First-principles data

OH-terminated α-cristobalite SiO2(101) with 4.9 single Si-OH groups per nm², band of the antisymmetric Si-O stretch of O bonded to two Si (one mode per cell) at the reacting site before the step Si-O-H* + HfCl4 → Si-O-HfCl3* + HCl (earlier: SiCl4 binds at O-H and loses Cl as HCl, then H2O replaces the grafted group's Cl with OH, releasing HCl (three times)), in-plane cell area of 1.6 nm² by DFT-PBEsol (remark: such values missed their lab check in r2SCAN+rVV10) => harmonic wavenumber 1161 cm-1